Task: estimate the PET-OMAD-S (machine-learned potential) result for the (0001) facet of Al3Cu2 [P-3m1] (20.2 Å thick film).
Answer: surface energy 1.2 J m-2

Q: What does GGA-PBE give for Ge substituting for P in Al4PSb3 [Pmm2] (under +2% of biaxial strain in the (001) plane, 1 in 4)?
A: The calculated maximum bandgap in the neighbourhood of the Fermi energy is 0.630 eV and the calculated E_gap (HOMO-LUMO) is 0.000 eV.